First-principles data

Mg and Zr co-doped wurtzite Al<sub>0.75</sub>Sc<sub>0.25</sub>N (2.08% and 2.08% of cation sites, respectively) (stress-free, Al<sub>34</sub>Sc<sub>12</sub>ZrMgN<sub>48</sub> SQS supercell, one configuration) was studied in r²SCAN+rVV10, where its density equals 3.419 g/cm³, its effective polar phonon frequency normal to the c axis equals 618 1/cm and its effective polar phonon frequency (∥ c) equals 507 1/cm. the reaction SiH<sub>2</sub>N(CH<sub>3</sub>)<sub>2</sub>* → N(CH<sub>3</sub>)<sub>2</sub>* + SiH<sub>2</sub>* on Si-terminated PtSi(011) (axes b < a < c) was studied in RPBE//rev-vdW-DF2, where its activation barrier relative to the adsorbed reactant equals 0.54 eV. Within harmonic transition-state theory on RPBE//rev-vdW-DF2, the reaction Cu(Cp)* → Cu* + (Cp)* on Al-terminated θ-CuAl2(001) (remark: the saddle has no imaginary mode on a rigid slab; the surface itself rearranges) is found to have a log10 of the rate constant of the forward reaction in s⁻¹ at 200 °C of 5.8, a log10 of the rate constant of the forward reaction in s⁻¹ at 300 °C of 6.9 and a log10 of the rate constant of the forward reaction in s⁻¹ at 400 °C of 7.7. Within ωB97M-V//r²SCAN+rVV10, the reaction Al* + 3 F* + 3 Zn(C2H5)2(g) → Al vacancy + Al(C2H5)3(g) + 3 ZnF(C2H5)(g) at a top Al atom (originally bonded to 2 O and 2 F) on amorphous Al2O3 with 7.2 F per nm² (1.11 nm² cell) (remark: r2SCAN+rVV10 missed its lab check on which materials etch; one patch of a glass that a learned potential made; the surface is metastable, as it has a lower form) is found to have an overall reaction energy, normalised to the number of atoms removed of 5.45 eV. the gas-phase reaction PCl2(NHtBu) → PCl2 + NHtBu was studied in PBE0-D3(BJ) (remark: not checked against measurements), where its DH_298 (bond dissociation enthalpy) equals 311.0 kJ/mol and its ΔS<sub>rxn</sub> at 298 K and 1 bar equals 191 J/(mol K). Hf(HCl)NCl<sub>3</sub>/HfN(100) with mixed Hf/N termination was studied in rev-vdW-DF2 (remark: the program warned about an electronic state), where its shortest interfacial Hf–N bond, adsorbate Hf to surface N equals 2.19 Å, its shortest bond from adsorbate Hf to surface Hf equals 3.01 Å, its shortest interfacial Cl–Hf bond, adsorbate Cl to surface Hf equals 2.60 Å, its shortest interfacial N–Hf bond, adsorbate N to surface Hf equals 1.97 Å, its longest Hf–Cl bond in the adsorbed species equals 2.81 Å and its Cl-H bond length of the adsorbed species equals 1.31 Å. An In atom (neighbours O at 2.13, 2.24, 2.25, 2.33 and 2.35 Å; H at 1.85 Å; nearest metal Ga at 3.10 Å; 1.85 Å from the defect) at an O vacancy holding one H (charge +1; as H on metal; the missing O was bonded to 3 In; nearest metals In at 1.9 Å, In at 2.2 Å, In at 2.3 Å, Ga at 2.9 Å and Ga at 3.5 Å) in a-InGaZnO<sub>4</sub> model prepared by cooling at 3 K/ps was studied in LAK on r²SCAN geometries (remark: such values missed their lab check, which had only other elements; a learned potential made the glass), where its ¹¹⁵In NMR quadrupolar coupling parameter C_Q equals -228 MHz and its EFG tensor asymmetry equals 0.78. Within ωB97M-V//ωB97X-D3(BJ), gaseous BMeEt (name: ethyl(methyl)boron) is found to have an energy of the relaxed cation relative to the cation at the neutral geometry of -1.25 eV. Within optB88-vdW//rev-vdW-DF2, Mo((CH3)3CN)Cl adsorbed on Mo(110) (remark: the same calculation in rev-vdW-DF2 missed its lab check) is found to have an energy of formation from Mo(s), CH<sub>4</sub>(g), NH<sub>3</sub>(g), HCl(g) and H<sub>2</sub>(g) of -0.15 eV. Within rev-vdW-DF2//r²SCAN+rVV10, the reaction O-H* + Hf(NO3)4 → O-Hf(NO3)3* + HNO3 on amorphous HfO<sub>2</sub> film surface with an areal OH density of 6.7/nm² (1.19 nm² surface unit cell) (remark: r2SCAN+rVV10 missed its lab check on barriers; a lower, reacted state exists; one patch of a glass that a learned potential made) is found to have an activation energy E<sub>a</sub> referenced to the adsorbed state of 0.89 eV. Within HSEsol, Vac<sub>Be</sub> in wurtzite beryllium oxide (P6<sub>3</sub>mc, no. 186) (minimum-energy configuration at every charge state) (remark: not checked against measurements) is found to have an E(-/2-) - E<sub>VBM</sub> of 2.38 eV, a pressure coefficient of ε(-1/-2) − E<sub>V</sub> of 12 meV/GPa and a pressure coefficient of the depth of the (-1/-2) charge transition level below the conduction band edge of 37 meV/GPa. the decomposition of chemisorbed or physisorbed HCO to surface-bound CH and O on Al/Co-terminated CoAl(110) was studied in harmonic transition-state theory on r²SCAN+rVV10//rev-vdW-DF2 (remark: the same calculation in rev-vdW-DF2 missed its lab check on barriers; the slab's lower magnetic state isn't used), where its log10 of the rate constant of the forward reaction in s⁻¹ at 200 °C equals 7.8, its log10 of the rate constant of the forward reaction in s⁻¹ at 300 °C equals 8.8, its log10 of the rate constant of the forward reaction in s⁻¹ at 400 °C equals 9.4 and its log10 of the reverse reaction rate per site in s⁻¹ at unit coverages and 300 °C equals 1.2. the reaction OH* → H* + O* on Co/Si-terminated CoSi(100) was studied in rev-vdW-DF2, where its r(O···H) of the scissile bond in the transition structure equals 1.45 Å, its modulus of the imaginary harmonic frequency of the transition structure on a rigid slab equals 1289 1/cm, its net atomic Bader charges summed over the adsorbate in the transition state equals -1.16 e and its ΔE<sub>ZPE</sub>‡ for the forward reaction equals -0.19 eV. the reaction NH<sub>3</sub>* + I* → NH<sub>2</sub>* + HI* on Si-terminated NiSi<sub>2</sub>(111) was studied in RPBE//rev-vdW-DF2 (remark: a lower minimum lies just before the saddle; the top lies below the separated reactants or products), where its E<sub>a</sub> relative to separately adsorbed reactants equals 1.04 eV. Within LDA on r²SCAN+rVV10 geometries, a free-standing (001) slab of polar orthorhombic (Pca21) Hf<sub>0.5</sub>Zr<sub>0.5</sub>O<sub>2</sub> with 6 cation layers (c is the polar axis, cation planes alternate between Hf and Zr, per 1×2 cell of 53 Å²: 1 × F⁻ addition on the positive surface, 1 × O-to-F exchange on the negative surface) (remark: not checked against measurements; includes the effect of the field from its faces' net charge; rough, as the bare film leaves this phase) is found to have an E(modified film + released H<sub>2</sub>O) − E(bare film + consumed HF), per pair of charges added to the faces of -1.854 eV. Nitrogen trapped by the titanium vacancy in TiAl<sub>3</sub> (titanium trialuminide) (I4/mmm, no. 139) (nitrogen with 4 Al and 1 Ti in its coordination shell) was studied in r²SCAN+rVV10 on rescaled r²SCAN geometries (remark: not checked against measurements), where its binding energy of interstitial nitrogen to the vacancy excluding ZPE (positive for attraction) equals 0.15 eV and its N–vacancy binding energy (relative to interstitial N, positive for attraction, with r2SCAN ZPE correction) equals 0.16 eV. Al<sub>i</sub> in Al<sub>2</sub>Ti (Cmmm, no. 65) (a < b setting) was studied in r²SCAN (remark: this method missed its lab check on diffusion in compounds), where its migration barrier along the a axis equals 0.05 eV, its E<sub>a</sub> for diffusion ∥ a, including the formation energy, stoichiometric material at 300 °C equals 3.91 eV, its migration energy along the b axis equals 1.93 eV, its Q<sub>b</sub> (formation plus migration), stoichiometric composition at 300 °C equals 5.79 eV, its migration energy E<sub>m</sub> (∥ c) equals 0.08 eV and its activation enthalpy for diffusion parallel to c, ΔH<sub>f</sub> + ΔH<sub>m</sub>, at stoichiometry and 300 °C equals 3.93 eV. A C atom (in a molecule with no bond to the surface; bonded to H, 2 C and Zr; one of 5 alike) of intact adsorbed ZrCp(NMe2)3 on amorphous SiO<sub>2</sub> surface with Si-CH<sub>3</sub> species at an areal density of 4.1 nm⁻² (adsorbate coverage of 0.69 per nm²) was studied in HSE06 ΔSCF on r²SCAN+rVV10 geometries (remark: not checked against measurements; one small patch, and a learned potential made the glass), where its core-level C 1s binding-energy shift (relative to C bonded to H, 2 C and Zr in gaseous ZrCp(NMe2)3) equals -0.82 eV. Within r²SCAN+rVV10 with PBEsol's Born charges and ε∞, rutile TiO<sub>2</sub> ((110) film at +2% biaxial strain, space group Ima2, the ideal rutile cell's axes a ≤ b, single domain at 0 K and fixed strain) (remark: this method missed its lab check; functionals disagree on how polar it is; the cell is polar, so this may be a frozen ferroelectric's response; undoped rutile TiO2 comes out much too soft) is found to have a min. principal dielectric constant (static) of 137, a second-largest principal static dielectric constant of 170 and a maximum static dielectric eigenvalue ε<sub>max</sub> of 1360. The reaction Zn* + 2 F* + CH3CN(g) → Zn vacancy + ZnF2(CH3CN)(g) at a top Zn atom (originally bonded to 4 F and 1 O) on fluorinated ZnO(10-10) in the wurtzite structure, 11.9×10¹⁴ F/cm² (surface unit cell of 1.34 nm²) was studied in RPBE//r²SCAN+rVV10 (remark: not checked against measurements; the surface is metastable, as it has a lower form), where its overall reaction energy, normalised to the number of atoms removed equals 1.02 eV. O<sub>i</sub> in wurtzite aluminum nitride (P6<sub>3</sub>mc, no. 186) (charge state 0, orientational average) was studied in PBEsol (partly with r²SCAN force constants) + T-matrix and Boltzmann transport (remark: the same calculation in r2SCAN missed its lab check), where its defect concentration for a 10% reduction in lattice thermal conductivity at room temperature equals 8.5e+18 cm^-3 and its defect concentration for a 50% reduction in lattice thermal conductivity at room temperature equals 1.3e+20 cm^-3. the gas-phase DEA channel ZrF(OH) + e⁻ → ZrF⁻ + OH was studied in PBE0-D3(BJ)//ωB97X-D3(BJ) (remark: not checked against measurements; a ground state's spin is unsure), where its 0 K thermochemical threshold energy equals 4.62 eV. gaseous SnCl3(OMe)⁻ (doublet, anion of: trichloro(methoxo)tin) was studied in ωB97X-D3(BJ), where its Hirshfeld charge on Sn equals 0.41 e, its least positive chlorine partial atomic charge (Hirshfeld) equals -0.36 e, its highest Hirshfeld charge on any Cl atom equals -0.33 e, its q<sub>Hirshfeld</sub>(OMe) equals -0.35 e, its Hirshfeld spin density on Sn equals 0.43 and its lowest Hirshfeld spin population on a single Cl atom equals 0.13. Within HSE06, Cr<sub>Ga</sub> in beta-gallium oxide (C2/m, no. 12) (charge +2, spin 1/2, on the Ga site with 4 O at a mean 1.84 Å, about Cs symmetry, nucleus: O with 1 Cr at 1.71 Å and 2 Ga at 1.92 to 2.13 Å, 1.71 Å from the atom with the most spin, mean of 2 alike) (remark: the sign means little, as η is near 1) is found to have an electric quadrupole interaction constant eQV_zz/h of O-17 of 3.08 MHz and an asymmetry parameter of the electric-field-gradient (EFG) tensor of 0.97. Ni<sub>i</sub> in GaAl<sub>7</sub>N<sub>8</sub> (Cm, no. 8) (alloy with an ordered atomic arrangement) was studied in HSE06 (remark: a lower state may be missing; this method missed its lab check on levels), where its PL FWHM (300 K, hole capture, initial charge 0) equals 0.62 eV. An O atom (bonded to 2 In, 1 Ga and 1 Zn; 3.32 Å from the defect) at an O vacancy holding one H (charge +1; as H on metal; the missing O was bonded to 1 In and 2 Ga; nearest metals Ga at 1.8 Å, In at 2.0 Å, Ga at 2.7 Å, Zn at 3.2 Å and In at 3.3 Å) in amorphous 2:1:1 indium-gallium-zinc oxide was studied in LAK on r²SCAN geometries (remark: such values missed their lab check; a learned potential made the glass), where its nuclear quadrupole coupling constant C_Q of ¹⁷O equals -2.48 MHz. Within ωB97X-D3(BJ), gaseous ScCl3(NCMe)⁺ (doublet, cation of: (acetonitrile)trichloroscandium) is found to have a Hirshfeld charge on Sc of 0.69 e, a least positive chlorine partial atomic charge (Hirshfeld) of -0.15 e, a highest Hirshfeld charge on any Cl atom of 0.03 e, a Hirshfeld charge on the acetonitrile ligand of 0.39 e, a Hirshfeld spin density on Sc of 0.00 and a lowest Hirshfeld spin population on a single Cl atom of 0.00. Within optB88-vdW//rev-vdW-DF2, the conversion of CH* + O* to OH* + C* on the Ni(111) slab (remark: not checked against measurements) is found to have an energy change of the surface reaction, each species adsorbed on its own of 0.67 eV. the Langmuir–Hinshelwood step BH<sub>3</sub>* + Cl* → BH<sub>2</sub>* + HCl* on the (111) surface of Rh precovered with 6.0 Cl per nm² (1.01 nm² surface supercell) was studied in rev-vdW-DF2 (remark: this method missed its lab check on clean surfaces' barriers; the barrier may be too high, as the path starts above the reactants' lowest state; the layer rearranges into a higher form than its reference, and a lower one may exist; only an estimate, as no saddle converged; the clean surface's value is doubtful), where its coverage-induced shift of the transition-state energy from its clean-surface value, both relative to the gas phase equals 0.77 eV. Within LAK on r²SCAN geometries, an O atom (bonded to 4 In; 2.58 Å from the defect) at an O vacancy (charge 0; the missing O was bonded to 3 In and 1 Zn; nearest metals Zn at 1.9 Å, In at 2.1 Å, In at 2.2 Å, In at 2.7 Å and Zn at 3.3 Å) in amorphous In-Zn oxide (In:Zn = 1:1) (remark: such values missed their lab check; a learned potential made the glass; the structure isn't a minimum in HSE06; it may ionize in a larger cell) is found to have a nuclear quadrupole coupling constant C_Q of ¹⁷O of 2.97 MHz. the gas-phase reaction Cr(iPr-fmd)3 → Cr(iPr-fmd)2 + iPr-fmd (iPr-fmd: N,N'-diisopropylformamidinato) was studied in a collision-limit estimate on ωB97M-V//PBE0-D3(BJ) (remark: not checked against measurements), where its log10 of the upper limit to the high-pressure-limit rate constant (s⁻¹) at 200 °C equals -8.6, its log10 of the upper limit to the high-pressure-limit rate constant (s⁻¹) at 300 °C equals -3.2 and its log10 of the upper limit to the high-pressure-limit rate constant (s⁻¹) at 400 °C equals 0.6. Within r²SCAN on r²SCAN+rVV10 geometries, a T-phase (P42/nmc) ZrO<sub>2</sub> (001) film with 6 layers of metal ions and vacuum on both sides (indices for (a, b, c) = (3.6, 3.6, 5.2) Å, 2 H<sub>2</sub>O(ads) per 26 Å² on each side) (remark: not checked against measurements) is found to have a total energy of the corresponding bulk phase relative to the bulk m-phase (P21/c) of 79.8 meV per cation.